We ran PET-MAD-S 1.6 (machine-learned potential) on NbMoN2 (P3m1) (remark: without LO-TO splitting) and found that its highest-frequency Γ mode without LO–TO splitting is 584 cm^-1.
When a sheet of GeBi2Te4 (No. 166) (2 monolayers) is calculated with DFT-r2SCAN, the E_vac − E_VBM is 4.99 eV.
When a (0 1 0)-oriented RbBSe3 surface (No. 14) (d_slab = 6.1 Å) is calculated with DFT-PBEsol, the nearest-neighbor distance averaged over all atoms is 2.310 Å, the separation of the film's two opposite outermost atomic planes is 4.031 Å and the smallest interatomic separation is 2.038 Å.
We ran LDA (VWN) on a (0001)-oriented hcp Pb surface (No. 194) (d_slab = 11.7 Å) and found that its density of states N(E) averaged over approximately EF ± 0.2 eV is 0.520 states/eV per atom.
We ran rev-vdW-DF2 on the point defect B_i (q = 0) in Hf3Ge2 (No. 127) (Hf-rich environment, 30 atoms per supercell) (remark: doubtful: it includes the strain energy of another functional's geometry) and found that its E_f is -0.32 eV.
When a (0 1 0)-oriented NiCoGeSi surface (No. 31) (d_slab = 10.5 Å) is calculated with DFT-PBE, the density of states N(E) averaged over approximately EF ± 0.2 eV is 0.757 states/eV per atom.
We ran rev-vdW-DF2 on a sheet of ZrSeS2 (No. 6) (layer count 1) (remark: doubtful) and found that its E_vac − E_VBM is 5.86 eV.
We ran DFT-PBEsol on the point defect In_Hf in SnHfO4 (No. 65) (-0.8% (010) epitaxial strain ({110} in tetragonal indexing), dopant fraction 1/4) and found that its a-axis lattice constant is 6.720 Å, its lattice parameter b is 6.893 Å, its lattice parameter c is 3.169 Å, its average distance from the dopant site to its 6 nearest neighbors is 2.130 Å and its ΔV/V (per-atom volumes) is 0.519 %.
When a (1 0 0)-oriented NbTa5 surface (No. 10) (d_slab = 5.7 Å) is calculated with DFT-PBEsol, the surface energy γ is 2.92 J/m².
We ran DFT-PBE on the point defect Al_Pt in NiPtCo (No. 156) (on 1 of 9 sublattice sites) and found that its a-axis lattice constant is 2.645 Å, its lattice parameter c is 6.308 Å, its average distance from the dopant site to its 12 nearest neighbors is 2.640 Å and its ΔV/V (per-atom volumes) is -0.887 %.
We ran PET-OMAD-S (machine-learned potential) on the point defect Zn_Cd (q = 0) in ZnHgCdTe3 (No. 44) (30-atom host supercell, chemical potentials taken from the elemental phases) and found that its E_f is -0.02 eV.
When a (0 1 0)-oriented ordered Ge0.125Si0.875 surface (No. 35) (H-terminated 9.5 Å slab) is calculated with DFT-PBEsol (remark: doubtful: it includes the strain energy of another functional's geometry), the surface formation energy with respect to the bulk and H2 molecules is 0.418 J/m².
We ran DFT-PBE on a (11-20)-oriented Sn2Mg2As3 surface (No. 160) (d_slab = 10.1 Å) and found that its nearest-neighbor distance averaged over all atoms is 2.655 Å, its separation of the film's two opposite outermost atomic planes is 8.710 Å and its smallest interatomic separation is 2.563 Å.
We ran MACE-MPA-0 (machine-learned potential) on the point defect As_Se (next to 3 W) in ordered W0.25Mo0.75Se0.5Te1.5 (No. 156) (on 1 of 6 sublattice sites) (remark: doubtful: it includes the strain energy of another functional's geometry) and found that its substitution energy E_sub is 1.20 eV.
When a (1 1 0)-oriented L21 InCu2La surface (d_slab = 4.8 Å) is calculated with DFT-PBEsol, the calculated E_gap is 0.00 eV.
When a (0 0 1)-oriented MoPt2-type Ni2V surface (d_slab = 11.3 Å) is calculated with optB86b-vdW, the density of states N(E) averaged over approximately EF ± 0.2 eV is 1.209 states/eV per atom.
When a (0 1 0)-oriented ordered W0.6Mo0.4 surface (No. 69) (d_slab = 8.9 Å) is calculated with optB88-vdW (remark: doubtful: it includes the strain energy of another functional's geometry), the surface energy γ is 3.27 J/m².
We ran DFT-r2SCAN on a sheet of ordered MoTe0.75S0.25Se and found that its calculated E_gap is 1.36 eV.
When In2Al3P2As3 (Cm) is calculated with MACE-MPA-0 (machine-learned potential), the volume is 24.4 Å^3/atom.
When a (0 0 1)-oriented rock-salt SnTe surface (No. 225) (d_slab = 16.0 Å) is calculated with SCAN (remark: doubtful: it includes the strain energy of another functional's geometry), the surface energy γ is 0.21 J/m².
We ran r²SCAN+rVV10 on Bi3AsSb4Se6Te6 (No. 6) (remark: doubtful: it includes the strain energy of another functional's geometry) and found that its E_f is -0.23 eV/atom.
We ran DFT-PBEsol on the (110) surface of diamond cubic Si (Fd-3m) (5.8 Å film, hydrogen-capped) and found that its E_vac − E_VBM is 4.85 eV.
When a (0 0 1)-oriented orthorhombic NiGe surface (No. 62) (d_slab = 5.7 Å) is calculated with DFT-PBEsol, the nearest-neighbor distance averaged over all atoms is 2.317 Å, the separation of the film's two opposite outermost atomic planes is 4.466 Å and the smallest interatomic separation is 2.303 Å.
We ran DFT-PBEsol on the (11-20) surface of YSeH (P-6m2) (7.6 Å film) and found that its electron affinity (EA) is 3.28 eV.
When GeSc2Te4 (I-4m2) is calculated with DFT-PBE, the a-axis lattice constant is 5.920 Å and the lattice parameter c is 11.73 Å.
We ran DFT-r2SCAN on a (1 0 0)-oriented PtIrGe2 surface (No. 31) (d_slab = 7.4 Å) and found that its work function is 4.81 eV.
We ran DFT-PBEsol on Al3In9S14 (Pm) and found that its density ρ is 4.656 g cm⁻³, its nearest-neighbor distance averaged over all atoms is 2.501 Å, its a-axis lattice constant is 9.075 Å, its lattice parameter b is 3.705 Å, its lattice parameter c is 17.04 Å and its lattice angle β of the conventional cell is 103.3 deg.
We ran DFT-PBE on ordered Cs3.5Rb0.5PbCl6 (No. 155) and found that its density ρ is 3.534 g cm⁻³, its nearest-neighbor distance averaged over all atoms is 3.146 Å, its a-axis lattice constant is 13.50 Å, its lattice parameter c is 16.57 Å, its average nearest-neighbor distance around Cs (CN = 6) is 3.609 Å and its average nearest-neighbor distance around Rb (CN = 6) is 3.339 Å.
We ran DFT (LDA) on the point defect V_H (q = 0) in CaCsH3 (No. 166) (-1% biaxial strain in the (111) plane of the ordered structure, 45-atom supercell) and found that its net spin magnetization integrated over the cell is 1 μ_B and its largest atomic spin magnetic moment is 0.032 μ_B.
When a (1 0 0)-oriented VTiO4 surface (No. 113) (d_slab = 6.8 Å) is calculated with DFT-PBEsol, the net magnetic moment μ is 0.16 μ_B/atom.
When rock-salt GaAs (No. 225) is calculated with DFT-r2SCAN, the bulk modulus K is 84 GPa. In the lab, GaAs (F-43m) shows a bulk modulus of 75.3 GPa (293 K).
When the (11-20) surface of Ti2Pt2GeSi (R3m) (4.2 Å film) is calculated with DFT-PBEsol, the surface energy γ is 2.09 J/m².